We ran rev-vdW-DF2 on an ordered monolayer of the silanetriol C4H12O3Si (O-H* + R-Si(OH)3 → O-Si(OH)2R* + H2O, R = butyl) on OH-terminated α-cristobalite SiO$_2$(101) (single silanols, 4.9 nm⁻²) (grafting density 4.9 molecules/nm², 2 per simulation cell) (remark: this kind of calculation missed its lab check; such changes were mostly too negative; the silanes aren't cross-linked) and found that its coating-induced vacuum level shift without band bending is -0.16 eV.

We ran r2SCAN+rVV10 on rev-vdW-DF2 geometries on an ordered monolayer of the carboxylic acid C13H10O2 (R-COOH → RCOO* + ½ H2, R = biphenyl-4-yl) on pristine (110) facet of W (grafting density 3.54 molecules/nm², 1 per simulation cell) (remark: this kind of calculation missed its lab check; such changes were mostly too negative; a carboxylate has bent over, and binds through its carbon too) and found that its work function change upon coating is -1.12 eV.